Calculated properties

In2Ga2AsSb3 (P3m1), Si substituting for As, 1 in 4 / LDA / calculated E_LUMO − E_HOMO 0.000 eV
wurtzite ZnS (P63mc), Cr substituting for Zn, 25% Cr / SCAN / calculated E_LUMO − E_HOMO 0.000 eV